Calculated properties

## Cs2Cu2TiSe4 (cesium copper titanium selenide) in P42/mcm
r²SCAN+rVV10 results
vibrational Helmholtz free energy at 50 K: 24 meV per atom
vibrational Helmholtz free energy at 100 K: 18 meV per atom
vibrational Helmholtz free energy at 200 K: -8 meV per atom
vibrational Helmholtz free energy at 298 K: -45 meV per atom
vibrational Helmholtz free energy at 600 K: -202 meV per atom
vibrational Helmholtz free energy at 1000 K: -469 meV per atom

## chalcopyrite AgGaSe2
r²SCAN+rVV10 results
vibrational Helmholtz free energy at 50 K: 24 meV per atom
vibrational Helmholtz free energy at 100 K: 18 meV per atom
vibrational Helmholtz free energy at 200 K: -8 meV per atom
vibrational Helmholtz free energy at 298 K: -45 meV per atom
vibrational Helmholtz free energy at 600 K: -203 meV per atom
vibrational Helmholtz free energy at 1000 K: -471 meV per atom

## Rb-K-Au-Bi compound Rb3K2AuBi2 in R-3m
r²SCAN+rVV10 results
vibrational Helmholtz free energy at 50 K: 10 meV per atom
vibrational Helmholtz free energy at 100 K: -1 meV per atom
vibrational Helmholtz free energy at 200 K: -41 meV per atom
vibrational Helmholtz free energy at 298 K: -92 meV per atom
vibrational Helmholtz free energy at 600 K: -295 meV per atom
vibrational Helmholtz free energy at 1000 K: -623 meV per atom

## RbAgThSe3 (rubidium silver thorium selenide) in Cmcm
r²SCAN+rVV10 results
vibrational Helmholtz free energy at 50 K: 19 meV per atom
vibrational Helmholtz free energy at 100 K: 12 meV per atom
vibrational Helmholtz free energy at 200 K: -16 meV per atom
vibrational Helmholtz free energy at 298 K: -56 meV per atom
vibrational Helmholtz free energy at 600 K: -224 meV per atom
vibrational Helmholtz free energy at 1000 K: -506 meV per atom

## NiO2 (nickel oxide) in P63mc
r²SCAN+U+rVV10 results
vibrational Helmholtz free energy at 50 K: 89 meV per atom
vibrational Helmholtz free energy at 100 K: 89 meV per atom
vibrational Helmholtz free energy at 200 K: 84 meV per atom
vibrational Helmholtz free energy at 298 K: 75 meV per atom
vibrational Helmholtz free energy at 600 K: 15 meV per atom
vibrational Helmholtz free energy at 1000 K: -117 meV per atom

## CaFeOSe in Cmc21
DFT (r2SCAN) results
vibrational Helmholtz free energy at 50 K: 42 meV per atom
vibrational Helmholtz free energy at 100 K: 39 meV per atom
vibrational Helmholtz free energy at 200 K: 23 meV per atom
vibrational Helmholtz free energy at 298 K: -3 meV per atom
vibrational Helmholtz free energy at 600 K: -122 meV per atom
vibrational Helmholtz free energy at 1000 K: -338 meV per atom

## purple gold (Al2Au)
DFT (r2SCAN) results
vibrational Helmholtz free energy at 50 K: 37 meV per atom
vibrational Helmholtz free energy at 100 K: 34 meV per atom
vibrational Helmholtz free energy at 200 K: 18 meV per atom
vibrational Helmholtz free energy at 298 K: -8 meV per atom
vibrational Helmholtz free energy at 600 K: -129 meV per atom
vibrational Helmholtz free energy at 1000 K: -350 meV per atom

## Cu2CdO4 in I41/a
DFT (r2SCAN) results
vibrational Helmholtz free energy at 50 K: 67 meV per atom
vibrational Helmholtz free energy at 100 K: 65 meV per atom
vibrational Helmholtz free energy at 200 K: 56 meV per atom
vibrational Helmholtz free energy at 298 K: 40 meV per atom
vibrational Helmholtz free energy at 600 K: -47 meV per atom
vibrational Helmholtz free energy at 1000 K: -217 meV per atom